Compound & Symmetry & System & Theory & Remark & ω_max(Γ) [cm-1] \\
\hline
MnRuPtGa & F-43m, No. 216 & - & PET-OMat-S (machine-learned potential) & without LO-TO splitting & 222 \\
Cd2Zn2Se3Te & Pmm2, No. 25 & +2.4% [001]/[010] shear strain & PET-MAD-S 1.6 (machine-learned potential) & without LO-TO splitting & 207 \\
CuAu-ordered GaSb0.5As0.5 & P-4m2, No. 115 & biaxially strained by -1.6% in the (100) plane & optB88-vdW & without LO-TO splitting & 246 \\
LiCaPb2 & F-43m, No. 216 & - & RPBE & without LO-TO splitting & 186 \\